1. a 5-layer stack of MoS2 in AbA CaC AbA CaC AcA stacking, sites lettered from the bottom, anions in capitals: optB86b-vdW (remark: not checked against measurements) energy of the valence band top measured from the vacuum level above -5.472 eV, energy of the conduction band bottom with the top-side vacuum level set to zero -4.501 eV
2. 3-layer stack of WSi2N4 in AbBcBbA BcCaCcB CbBaBbC stacking, sites lettered from the bottom, anions in capitals: r2SCAN+rVV10 (remark: not checked against measurements) energy of the valence band top at the Gamma point measured from the vacuum level above -5.073 eV, fraction of the VBM state localized on layer 1 from the bottom 88 %, fraction of the VBM state localized on layer 2 from the bottom 12 %, fraction of the VBM state localized on layer 3 from the bottom 1 %, CB edge position (K point) vs. top vacuum level -2.961 eV, layer-projected weight of the conduction band minimum (CBM) on layer 1 from the bottom 0.00 %
3. a 5-layer stack of BN in Ab Bc Ab Ca Ac stacking, sites lettered from the bottom, anions in capitals: LDA (remark: not checked against measurements) energy of the valence band top measured from the vacuum level above -6.134 eV, energy of the conduction band bottom with the top-side vacuum level set to zero -2.128 eV
4. a 5-layer stack of GaSe in AbbA CaaC AbbA CaaC AbbA stacking, sites lettered from the bottom, anions in capitals: HSE06 on r2SCAN+rVV10 geometries (remark: not checked against measurements) energy of the valence band top at the Gamma point measured from the vacuum level above -5.674 eV, fraction of the VBM state localized on layer 1 from the bottom 9 %, fraction of the VBM state localized on layer 2 from the bottom 25 %, fraction of the VBM state localized on layer 3 from the bottom 33 %, fraction of the VBM state localized on layer 4 from the bottom 25 %, fraction of the VBM state localized on layer 5 from the bottom 9 %